With HSE06, we obtain for Nowotny–Juza lithium zinc arsenide a calculated smallest direct gap of 1.59 eV and a calculated band gap including spin-orbit coupling of 1.50 eV. Measurements on it find a band gap of 1.5 eV (direct).

Calculations on Ag2AuGaZn [P2_1/m, monoclinic] with r2SCAN yield a ρλ along the worst axis of 15.5 ×10⁻¹⁶ Ω m².

With r2SCAN, we obtain for GaInMgSc [Pmmm, orthorhombic] a Mg–In nearest-neighbor distance of 3.01 Å and a Sc–Ga nearest-neighbor distance of 3.01 Å.

Calculations on C10H10FNO3S [P-1] with r²SCAN+SOC yield a valence-band spin-splitting energy of 0.00 meV, a valence-band linear Rashba/Dresselhaus spin-splitting coefficient of 0.00 eV Å, a CB spin splitting of 0.00 meV and a linear spin-splitting coefficient of the conduction band of 0.00 eV Å.

Calculations on K2MgZr2S6 [C2/m] with r²SCAN+rVV10 yield a V/N of 24.5 Å^3/atom.

Calculations on GeInRh2 [Pmmn, orthorhombic] with r2SCAN yield an imaginary part of the interband dielectric function at 0.5 eV of 50, an imaginary part of the interband dielectric function at 0.75 eV of 39, an imaginary part of the interband dielectric function at 1 eV of 28, an imaginary part of the interband dielectric function at 1.25 eV of 20, an imaginary part of the interband dielectric function at 1.5 eV of 18 and an imaginary part of the interband dielectric function at 2 eV of 16.

Calculations on F6NaRaRh [P312, trigonal] with r2SCAN yield a Rh–F nearest-neighbor distance of 1.99 Å, a Na–F nearest-neighbor distance of 2.27 Å and a Ra–F nearest-neighbor distance of 2.68 Å.

Calculations on Ga3La3Pt [Imm2, orthorhombic] with r2SCAN yield a V/N of 26.1 Å^3/atom.

With r²SCAN+rVV10, we obtain for BiNSbSr4 [Cmcm, orthorhombic] a formation energy per atom of -1.08 eV atom⁻¹.

Calculations on MgRhSn [F-43m, cubic] with r2SCAN yield a σ_abs/V for a small spherical nanoparticle in water at λ = 400–700 nm of 28 μm²/μm³ and a σ_abs/V for a small spherical nanoparticle in water at λ = 700–1350 nm of 3.7 μm²/μm³.

Calculations on MgHgTe2 [C2/c] with r²SCAN+rVV10 yield a mean Bader charge on magnesium atoms of 1.60 e, a mean Bader charge on mercury atoms of 0.20 e and a mean Bader charge on tellurium atoms of -0.90 e.

With r²SCAN+U, we obtain for CrO6SnSr2 [P4/mmm, tetragonal] an electron DOS effective mass of 14 mₑ, a conduction-band effective DOS at room temperature of 1.4e+21 cm⁻³, an energy separation to the next conduction band of the same spin of 1.17 eV, a hole mass of 3.4 mₑ, a DOS effective mass m*_DOS (holes) of 5.8 mₑ and a N_V (300 K) of 3.5e+20 cm⁻³.

Calculations on CaFeLaO6Ti [Pc, monoclinic] with r²SCAN+U yield a max. atomic-sphere spin moment m_s of 3.99 μ_B and an altermagnetic stabilisation energy, min E_other − min E_AM of -11 meV per magnetic atom.

With r²SCAN+rVV10, we obtain for Tl2Cu2TiTe4 [C222] a principal component of the electric field gradient at the thallium site of 4.18 ×10²¹ V/m², a (V_xx − V_yy)/V_zz at the Tl site of 0.42, a principal component of the electric field gradient at the titanium site of 0.66 ×10²¹ V/m², a (V_xx − V_yy)/V_zz at the Ti site of 0.13, a magnitude of C_Q(Ti) of 3.93 MHz and a highest Ti NQR frequency of 0.841 MHz.

Calculations on Cs3O2Pt [Pnnm, orthorhombic] with r²SCAN+rVV10 yield an a-axis hole effective mass of 4.7 mₑ, a m_h* (∥ c) of 5.9 mₑ and a hole effective mass along the b axis of 13 mₑ.

Calculations on AuZn7 [Fm-3m, cubic] with r2SCAN yield an Au–Zn nearest-neighbor distance of 2.74 Å and a minimum Zn–Zn interatomic distance of 2.74 Å.

With r²SCAN shifted to the HSE06 gap, we obtain for CeFO4V [C2/m, monoclinic] an optical absorption edge at 1 μm⁻¹ (direct transitions only) of 3.15 eV, a calculated offset of the absorption onset above the band gap of 0.18 eV, an optical absorption edge at 10 μm⁻¹ (direct transitions only) of 3.25 eV, a direct optical absorption coefficient α at λ = 589 nm of 0.00 per μm and an ideal solar cell efficiency for a 0.5 μm thick absorber with direct absorption only of 3.0 %.

With r2SCAN, we obtain for Ru6Ti5V [Immm, orthorhombic] a per-atom electron population of the occupied Ti(3d) states of 2.8, an E_F-referenced center of mass of the occupied Ti 3d partial DOS of -2.95 eV, a per-atom electron population of the occupied V(3d) states of 3.7, an E_F-referenced center of mass of the occupied V 3d partial DOS of -2.82 eV, a per-atom electron population of the occupied Ru(4d) states of 7.4 and an E_F-referenced center of mass of the occupied Ru 4d partial DOS of -3.30 eV.

With r²SCAN+rVV10, we obtain for Bi2Cs3PuTe6 [C2/m, monoclinic] a calculated smallest direct gap of 1.00 eV and a calculated band gap including spin-orbit coupling of 0.67 eV.

Calculations on Hf2Te3 [P21/m] with r²SCAN+rVV10 yield an orbital-resolved DOS at E_F for Hf 5d (eV⁻¹ per Hf atom) of 0.39, an orbital-resolved DOS at E_F for Te 5s (eV⁻¹ per Te atom) of 0.003 and an orbital-resolved DOS at E_F for Te 5p (eV⁻¹ per Te atom) of 0.047.

Calculations on arsenic(III) acetate [R3c, rhombohedral] with r²SCAN+rVV10 yield an energy separation between the two highest valence bands of 0.00 eV.

Calculations on CsIn5Te8 [C2/m] with r²SCAN+rVV10 yield a band center ε_5s − E_VBM of occupied Te states of -10.63 eV, a per-atom electron population of the occupied Te(5p) states of 4.4 and a band center ε_5p − E_VBM of occupied Te states of -2.06 eV.

With r2SCAN, we obtain for MgPt5Si [P4/mmm, tetragonal] a per-atom electron population of the occupied Pt(5d) states of 9.1, an E_F-referenced center of mass of the occupied Pt 5d partial DOS of -3.19 eV, a per-atom electron population of the occupied Si(3p) states of 2.8 and an E_F-referenced center of mass of the occupied Si 3p partial DOS of -4.88 eV.

Calculations on ordered Na0.5Li0.5PbCl3 [R3, rhombohedral] with r²SCAN+rVV10 yield a m_e* of 1.90 mₑ.

Calculations on Rb5AgO2(CO3) [Pmm2] with r²SCAN+rVV10 yield an a-axis hole effective mass of 0.76 mₑ, a m_h* (∥ c) of 28 mₑ and a hole effective mass along the b axis of 29 mₑ.

With r2SCAN, we obtain for ZnHf4N3 [P63/mmc] a reflectance at 450 nm of 61 %, a reflectance at 550 nm of 59 %, a reflectance at 633 nm of 60 % and a reflectance at 650 nm of 61 %.

With r2SCAN, we obtain for CuSn2 [I4/mcm, tetragonal] an average Bader volume per Cu atom of 14.7 Å³ and an average Bader volume per Sn atom of 23.8 Å³.

Calculations on AuBiCl6Tl2 [P1, triclinic] with r²SCAN+rVV10 yield a hole effective mass along a direction 12° from [01−1] of 0.59 mₑ, a valence-band hole effective mass at an angle of 10° to a of 1.0 mₑ and a hole effective mass along a direction 13° from [111] of 4.5 mₑ.

Calculations on ZrTaAs [I4/mmm] with r2SCAN yield a reflectance at 450 nm of 51 %, a reflectance at 550 nm of 57 %, a reflectance at 633 nm of 52 % and a reflectance at 650 nm of 53 %.

Calculations on Br8Li6Mn [Fm-3m, cubic] with r²SCAN+U yield a formation energy per atom of -1.64 eV atom⁻¹.

Calculations on Ag2AuCa4 [R-3m, rhombohedral] with r2SCAN yield a mean Bader charge on calcium atoms of 1.31 e, a mean Bader charge on silver atoms of -1.74 e and a mean Bader charge on gold atoms of -1.74 e.

With r2SCAN, we obtain for Ba2LaO6Pd [Fm-3m, cubic] a magnetic moment at the Pd site of 0.34 μ_B and a magnetic moment at the O site of 0.09 μ_B.